Computed values

Compound & Symmetry & System & Functional & Remark & Result \\
\hline
bare (111)-oriented iridium surface & - & surface Ir atom (bonded to 9 Ir, and to C of the adsorbate; 0.2 Å above the adsorbate-free surface's top heavy atom) beside reacted Co(CO)3(NO) (split into C2CoNO3 (on Ir) and CO (on Ir)), at a coverage of 0.98/nm² & r2SCAN ΔSCF on r2SCAN+rVV10 geometries & its lab check passed, but had no case like this; other products may be lower & Ir 4f7/2 core-level binding energy relative to E$_F$ (calibrated against one experimental peak) 61.15 eV; Ir 4f7/2 core-level shift with respect to the substrate line 0.34 eV; initial-state contribution to the substrate-referenced iridium 4f7/2 binding-energy shift -0.02 eV; final-state (screening) contribution to the Ir 4f7/2 binding energy shift from the substrate line 0.36 eV \\
4H-SiC & P63mc & Ga on Si's site next to S on C's site, 4H polytype, charge +1, on the Si site with 4 C at 1.89 to 1.90 Å and the C site with 4 Si at 1.89 Å, atom: C with 3 Si at 1.85 to 1.86 Å and 1 Ga at 1.95 Å, 1.9 Å from the defect & HSE06 ΔSCF on r2SCAN geometries & such values missed their lab check & C 1s core-level shift relative to the same site in the perfect crystal -0.06 eV; C 1s XPS chemical shift vs. the mean of all carbon sites in the defect-free crystal -0.03 eV \\
HI adsorbed on the I-precovered (4.9 nm⁻²), Al/Rh-terminated RhAl(110) surface & - & surface cell area 1.01 nm² & rev-vdW-DF2 & an adsorbed state may be short-lived & intramolecular I–H bond length of the adsorbed species 1.65 angstrom \\
ferroelectric o-phase (Pca21) Hf$_{0.5}$Zr$_{0.5}$O$_2$ (001) layer between two grounded O-terminated RuO$_2$ (100) contacts & - & 8 cation planes thick, ordered alloy, rutile RuO2 strained to fit the film, abrupt single-domain model, polarization counted from cubic fluorite, with 1/2 H added for each outermost cation at its top interface, polarized away from the top interface, at the interface that the polarization points away from & r2SCAN+rVV10 & not checked against measurements; the film reconstructed here & areal density of contacts between oxygen in the film and ruthenium in the electrode 7.6 per nm²; d$_{min}$(O_film–Ru_electrode) 1.97 angstrom; average O(film)–Ru(electrode) contact distance 2.01 angstrom; areal density of contacts between hafnium in the film and oxygen in the electrode 6.3 per nm²; d$_{min}$(Hf_film–O_electrode) 2.11 angstrom; average Hf(film)–O(electrode) contact distance 2.30 angstrom \\
Ga-Zn-O in the amorphous phase (Ga:Zn at. ratio 1:5) & - & Zn atom (bonded to 3 O; to 4 O without the defect; 2.73 Å from the defect) at interstitial H (charge -1; as a hydroxyl; nearest metals Zn at 2.2 Å, Zn at 2.3 Å, Zn at 2.3 Å, Zn at 2.4 Å and Zn at 2.5 Å) & r²SCAN & such values missed their lab check; a learned potential made the glass; it may ionize in a larger cell; metals trap two of the electrons, and in HSE06 such forms are almost never as stable as charge +1 & C_Q(⁶⁷Zn) 23.1 MHz; η$_Q$ 0.81 \\
gaseous Sc(CH3)2Cl & - & - & ωB97X-D3(BJ) & - & electric dipole moment 1.92 D \\
5-atom Mn cluster on CH$_3$-terminated Si(111), with one CH$_3$ per top-layer Si atom & - & without surface reaction & r2SCAN+rVV10 & this method missed its lab check; may include a change of the surface itself; rests on an intact structure that is metastable against reacting with the surface; the flat form may be barely stable, or a saddle; its magnetic state differs between methods & energy change on going from the flat-lying to the heaped or upright form -1.11 eV \\
the gas-phase ligand exchange SnHCl3 + AlH3 → SnH2Cl2 + AlH2Cl & - & - & ωB97X-D3(BJ) & - & length of the reacting Sn–Cl bond in the first reactant 2.29 angstrom; Mayer bond order of the reacting Sn-Cl bond in the first reactant 1.01; Hirshfeld stockholder charge of the first reactant's tin atom 0.55 e; reacting Al-H bond distance in reactant 2 1.59 angstrom; BO_Mayer(Al–H) of the reacting bond in reactant 2 0.95; Hirshfeld (stockholder) charge of aluminum in the second reactant 0.49 e \\
hydroxylated α-Al2O3(0001), with 15.3 bridging OH per nm² & - & Cl atom (in CH3AlClO3; bonded to Al; accepting an H bond from O) of the adsorbed product of the step O-AlMeCl* + O3 → O-AlCl(OOOMe)* (earlier: AlMe2Cl monomer binds at O-H and loses Me as CH4), coverage 0.73 per nm² & r2SCAN+rVV10 & the product may have lower forms & chlorine–aluminum bond length 2.31 angstrom; H···A contact length of the accepted hydrogen bond (D = O) 2.19 angstrom; z coordinate relative to the highest non-hydrogen atom of the slab without adsorbate 2.6 angstrom \\
bare, unpassivated ($\bar{1}$11) surface of the monoclinic polymorph of HfO$_2$ & - & Si atom (bonded to 2 H and N, and to O of the surface) of intact adsorbed trisilylamine, at a coverage of 0.76/nm² & r2SCAN+rVV10 & at best metastable, as a reacted form is lower & shortest Si–H bond length 1.49 angstrom; largest bond length d(Si–H) 1.51 angstrom; silicon–nitrogen bond length 1.88 angstrom; Si–O bond length to the surface 1.67 angstrom; z coordinate relative to the highest non-hydrogen atom of the slab without adsorbate 1.3 angstrom \\
surface step H$_2$* → 2 H* over mixed Al/Co-terminated CoAl(110) carrying 3.3 N(CH$_3$)$_2$ per nm² & - & surface cell area 0.91 nm² & harmonic transition-state theory on r2SCAN+rVV10//rev-vdW-DF2 & the same calculation in rev-vdW-DF2 missed its lab check on clean surfaces' barriers; the saddle is mainly another motion than the bond's breaking; the slab's lower magnetic state isn't used & log10 k$_{fwd}$ (s⁻¹) at 200 °C 11.5; log10 k$_{fwd}$ (s⁻¹) at 300 °C 11.6; log10 k$_{fwd}$ (s⁻¹) at 400 °C 11.6; 300 °C reverse rate constant per site at unit coverages, log10(k/s⁻¹) -1.4; base-10 logarithm of the reaction probability per incident gas molecule at 300 °C, if not blocked by the layer -0.7 \\
the reaction Co(Me-amd)2* → Co(CH3NC(CH2)NCH3)(Me-amd)* + H* on Si-terminated CoSi2(111) precovered with 5.4 CH3 per nm² & - & 1.49 nm² cell, Me-amd: N,N'-dimethylacetamidinate & harmonic transition-state theory on optB88-vdW//rev-vdW-DF2 & the same calculation in rev-vdW-DF2 missed its lab check on clean surfaces' barriers; the surface itself rearranges; may be too fast, as any rise to the separated fragments isn't counted & base-10 logarithm of the reaction probability per incident gas molecule at 300 °C, if not blocked by the layer -0.1 \\